Simulation summary

| crystal | symmetry | system | functional | on-site IFC along the stiffest principal axis (rest of the lattice fixed) [eV/Å²] | second-largest eigenvalue of the single-atom Hessian (all other atoms frozen) [eV/Å²] | minimum principal value of the onsite force-constant tensor Φii (all other atoms clamped) [eV/Å²] | decrease in harmonic zero-point energy on replacing hydrogen with deuterium [meV] |
|---|---|---|---|---|---|---|---|
| wurtzite aluminum nitride | P6₃mc | H–Ge defect pair (Hᵢ–Ge_Al), charge 0, Cs symmetry, atom: the defect's H, with 1 Ge and 2 Al as neighbours | r2SCAN meta-GGA | 10.8 | 9.39 | 6.71 | 84 |